[r2SCAN] diffusion of the pair of substitutional Al and a vacancy on Si sites along the (114)[1-10] symmetric tilt grain boundary in C11b WSi2 (remark: not checked against measurements): ΔE_seg (reference: same defect in bulk WSi2, negative = segregation favored) = -2.00 eV